DFT results

hybrid DFT (HSE06) predicts that Al_Si in CdSiAs2 [P-4m2] (substitution level 1/8) has a ΔE_sub of -0.82 eV.
DFT (r2SCAN) predicts that W_Mo in Zr2MoRh [P4/mmm] (substitution level 1/8) has a ΔE_sub of 0.37 eV.
DFT (r2SCAN) gives Ga_Sn in RbSnBi [P6_3mc] (substitution level 1/8) a ΔE_sub of 0.52 eV.
vdW-DF2 predicts that Cd substituting for In (site 2 of 3) in In3Ga2Al3P8 [Cm] (1 in 6) (remark: doubtful: it includes the strain energy of another functional's geometry) has a ΔE_sub of 0.70 eV.
hybrid DFT (HSE06) gives Mo_Cr in hexagonal CrSi2 (substitution level 1/9) a ΔE_sub of -1.09 eV.
hybrid DFT (HSE06) predicts that Hg_Al in chalcopyrite AgAlTe2 (substitution level 1/8) has a ΔE_sub of 1.86 eV.
DFT (r2SCAN) gives Pt_Rh in TaRhCu4 [F-43m] (substitution level 1/4) a ΔE_sub of -0.35 eV.
DFT (PBEsol) predicts that Al_Cu in L1₁-ordered PtCu (substitution level 1/16) has a ΔE_sub of -1.82 eV.
DFT (LDA) predicts that S_Se (site 2 of 6) in Bi3InSe6 [P2_1/m] (substitution level 1/24) (remark: doubtful: it includes the strain energy of another functional's geometry) has a ΔE_sub of -0.12 eV.
hybrid DFT (HSE06) predicts that Br_C in V2GaC MAX phase (substitution level 1/8) has a ΔE_sub of 5.76 eV.
vdW-DF3-opt1 predicts that Pt substituting for Ir (site 1 of 3) in Sr2MgIr4Sb3 [C222] (1 in 12) (remark: doubtful: it includes the strain energy of another functional's geometry) has a ΔE_sub of -0.35 eV.
DFT (PBEsol) predicts that Hf substituting for Sc (site 1 of 3) in YSc3Cu4 [P4/mmm] (1 in 12) has a ΔE_sub of 0.37 eV.